First-principles data

With DFT (LDA), we obtain for hexagonal LaThRu$_{6}$B$_{4}$ (lanthanum thorium ruthenium boride) (P6/mmm) ((10$\bar{1}$0) biaxial strain, ε = -3%) a density of states within about 0.4 eV of the Fermi energy of 0.714 states/eV per atom.
Calculations on tetragonal NbZr$_{3}$O$_{8}$ (niobium zirconium oxide) (I4/mmm) (at 4.5 GPa) with DFT-PBE yield a density of states within about 0.4 eV of the Fermi energy of 0.335 states/eV per atom.